Compound; Space group; Method; Remark; Calculated energy gap [eV]
Hg3S2Se; P3m1; PBE0; doubtful: the run may have ended in a false, metastable or unconverged electronic or spin state; 0.00